| crystal | symmetry | functional | shear modulus [GPa] | Young's modulus [GPa] | lab value |
|---|---|---|---|---|---|
| Co3Fe2Si | P-3m1, #164 | DFT-r2SCAN | 122 | 308 | - |
| Ga2InSb3 | Cc, #9 | r2SCAN+rVV10 | 30 | 75 | - |
| W2O3(PO4)2 | Pnma | DFT-r2SCAN | 41 | 95 | - |
| Ir5TiSc2B2 | P4/mbm, #127 | DFT-PBEsol | 133 | 341 | - |
| scheelite-type YVO4 | I41/a | DFT-r2SCAN | 64 | 170 | YVO4 (I41/amd): Young's modulus = 133 GPa |
| Ag16CuBe7Ge8S32 | I-4 | DFT-r2SCAN | 20 | 55 | - |
| CdSr2TeO6 | Fm-3m, #225 | r2SCAN+rVV10 | 60 | 157 | - |
| Ni8U | I4/mmm, #139 | DFT-r2SCAN | 64 | 175 | - |
| NiAsO4 | I41md, #109 | DFT-r2SCAN | 98 | 252 | - |
| double perovskite WNiCa2O6 | - | r2SCAN+U+rVV10 | 81 | 209 | - |
| BiPr | Fm-3m, #225 | DFT-r2SCAN | 32 | 80 | - |
| GeNbSe | P4/nmm, #129 | DFT-r2SCAN | 32 | 79 | - |